Computed values

Ga4Co3Pt (R3, rhombohedral)
functional: PBEsol
magnetization M: 0.14 μB per atom

W3TiC2N2 (P3m1, trigonal), on the lattice of CrW3C2N2
functional: r2SCAN
magnetization M: 0.10 μB per atom

Sr2Cr2O5 (Pmmm), spins ferromagnetic
functional: PBEsol
remark: doubtful
magnetization M: 0.53 μB per atom

SnU (R-3m, rhombohedral)
functional: HSE06
remark: doubtful: it relaxed to a cell whose proportions differ from the given one's by over 8%
magnetization M: 1.09 μB per atom

Pd2Ag6Ru (Immm, orthorhombic), on the lattice of RuPd2Pt6
functional: PBEsol
remark: doubtful
magnetization M: 0.18 μB per atom

GdCoC2 (Cc)
functional: HSE06
magnetization M: 1.75 μB per atom

ZrCo5 (F-43m), -1.2% uniaxial strain along [111]
functional: r2SCAN
magnetization M: 1.27 μB per atom

CoAl (P213), on the lattice of PtAl
functional: MS2
magnetization M: 0.56 μB per atom